rutile TiO2, (110) film clamped to the lattice of RuO2, space group Cmm2, the ideal rutile cell's axes a ≤ b, single domain at 0 K and fixed strain | LDA (remark: the same calculation in r2SCAN+rVV10 missed its lab check; the cell is polar, so this may be a frozen ferroelectric's response; undoped rutile TiO2 comes out much too soft) | lowest principal value of the static dielectric constant κ 93.3 | median eigenvalue of the static permittivity tensor ε_s 104 | static dielectric constant ε_s (largest principal component) 159
perovskite-type SrTiO₃ in which zirconium replaces 1 of the titanium atoms in 4 formula units, single-domain (110) thin film, 0% in-plane biaxial strain, P1 structure, pseudocubic notation with a ≤ b, 0 K, strain held fixed | GGA-PBEsol (remark: the same calculation in r2SCAN+rVV10 missed its lab check; a very soft mode makes the permittivity uncertain normal to the film; for one orientation of the dopants; the cell is polar, so this may be a frozen ferroelectric's response; omits the quantum motion that keeps real SrTiO3 non-polar) | lowest principal value of the static dielectric constant κ 52.6 | median eigenvalue of the static permittivity tensor ε_s 76.0 | static dielectric constant ε_s (largest principal component) 93.1
Sc-substituted rutile TiO₂ (16-f.u. supercell, 2 Sc_Ti, 1 oxygen vacancy), configuration: lowest energy found, geometry: stress-free, space group: P1, axes: ideal rutile with a ≤ b, single domain, 0 K, fixed strain | GGA-PBEsol (remark: the same calculation in r2SCAN+rVV10 missed its lab check; the rutile cell can't hold a distortion that may lower it; a very soft mode makes the permittivity uncertain along one axis; the cell is polar, so this may be a frozen ferroelectric's response; undoped rutile TiO2 comes out much too soft) | lowest principal value of the static dielectric constant κ 37.7 | median eigenvalue of the static permittivity tensor ε_s 105 | static dielectric constant ε_s (largest principal component) 361
indium-doped TiO₂ anatase with interstitial lithium (2 In in place of Ti and 2 Li_int in 8 formula units), most stable ordering identified (P1), optimized at zero stress, undistorted anatase axes labeled so that a ≤ b, single-domain state at 0 K and fixed strain | LDA (remark: the same calculation in r2SCAN+rVV10 missed its lab check) | lowest principal value of the static dielectric constant κ 17.7 | median eigenvalue of the static permittivity tensor ε_s 30.8 | static dielectric constant ε_s (largest principal component) 34.8
Ca-substituted rutile TiO₂ (12-f.u. supercell, 1 Ca_Ti, 1 oxygen vacancy), lowest arrangement found, stress-free, space group Pm, the ideal rutile cell's axes a ≤ b, single domain at 0 K and fixed strain | r2SCAN+rVV10 with PBEsol's Born charges and ε∞ (remark: this method missed its lab check; the rutile cell is partly reconstructed; the rutile cell can't hold a distortion that may lower it; a very soft mode makes the permittivity uncertain along one axis; functionals disagree on whether it's polar; the cell is polar, so this may be a frozen ferroelectric's response; undoped rutile TiO2 comes out much too soft) | lowest principal value of the static dielectric constant κ 84.0 | median eigenvalue of the static permittivity tensor ε_s 129 | static dielectric constant ε_s (largest principal component) 433
Be-doped rock-salt MgO (2 Be replacing Mg in 16 formula units), one quasi-random cell, (111) film clamped to the lattice of VN, space group P1, pseudocubic axes a ≤ b ≤ c, single domain at 0 K and fixed strain | GGA-PBEsol (remark: the same calculation in r2SCAN+rVV10 missed its lab check; r2SCAN+rVV10 misses the rise in permittivity seen in real (Be,Mg)O films) | lowest principal value of the static dielectric constant κ 9.41 | median eigenvalue of the static permittivity tensor ε_s 10.8 | static dielectric constant ε_s (largest principal component) 10.9
8-formula-unit perovskite BaTiO₃ cell containing 2 Nb in place of Ti and 1 vacant Ba site, most stable arrangement identified, unstressed, Cm (No. 8), pseudo-cubic frame a ≤ b ≤ c, mechanically clamped monodomain at 0 K | LDA (remark: the same calculation in r2SCAN+rVV10 missed its lab check; the cell is polar, so this may be a frozen ferroelectric's response) | lowest principal value of the static dielectric constant κ 80.0 | median eigenvalue of the static permittivity tensor ε_s 120 | static dielectric constant ε_s (largest principal component) 140
perovskite LaYO3, stress-free, space group Pnma, pseudocubic axes a ≤ b ≤ c, single domain at 0 K and fixed strain | LDA | lowest principal value of the static dielectric constant κ 28.0 | median eigenvalue of the static permittivity tensor ε_s 31.0 | static dielectric constant ε_s (largest principal component) 56.2
In-substituted rutile TiO₂ with interstitial lithium (8-f.u. supercell, 1 In_Ti, 1 Li_i), configuration: lowest energy found, geometry: stress-free, space group: P1, axes: ideal rutile with a ≤ b, single domain, 0 K, fixed strain | LDA (remark: the same calculation in r2SCAN+rVV10 missed its lab check; functionals disagree on how polar it is; the cell is polar, so this may be a frozen ferroelectric's response; undoped rutile TiO2 comes out much too soft) | lowest principal value of the static dielectric constant κ 81.8 | median eigenvalue of the static permittivity tensor ε_s 110 | static dielectric constant ε_s (largest principal component) 225
perovskite-type CaTiO₃ in which hafnium replaces 6 of the titanium atoms in 8 formula units, single SQS cell clamped at its stress-free shape and volume, P1 space group, pseudocubic setting with a ≤ b ≤ c, one domain, T = 0 K | GGA-PBEsol (remark: the same calculation in r2SCAN+rVV10 missed its lab check; the cell is polar, so this may be a frozen ferroelectric's response; r2SCAN+rVV10 overestimates undoped CaTiO3's permittivity) | lowest principal value of the static dielectric constant κ 25.8 | median eigenvalue of the static permittivity tensor ε_s 37.0 | static dielectric constant ε_s (largest principal component) 58.4
perovskite SrTiO₃:La,Al (1 La_Sr + 1 Al_Ti per 4 f.u.), +3% biaxially strained (001) film, most favorable arrangement found, P1 structure, a ≤ b in the pseudocubic setting, single-domain fixed-strain response at 0 K | r2SCAN+rVV10 with PBEsol's Born charges and ε∞ (remark: this method missed its lab check; for one orientation of the dopants; the cell is polar, so this may be a frozen ferroelectric's response; omits the quantum motion that keeps real SrTiO3 non-polar) | lowest principal value of the static dielectric constant κ 43.5 | median eigenvalue of the static permittivity tensor ε_s 84.7 | static dielectric constant ε_s (largest principal component) 89.4
anatase TiO₂:Gd (2 Gd replacing Ti, 1 O vacancy, 16-formula-unit cell), most stable ordering identified (P1), optimized at zero stress, undistorted anatase axes labeled so that a ≤ b, single-domain state at 0 K and fixed strain | GGA-PBEsol (remark: the same calculation in r2SCAN+rVV10 missed its lab check; the anatase cell is probably only metastable; the cell is polar, so this may be a frozen ferroelectric's response) | lowest principal value of the static dielectric constant κ 21.8 | median eigenvalue of the static permittivity tensor ε_s 38.7 | static dielectric constant ε_s (largest principal component) 50.5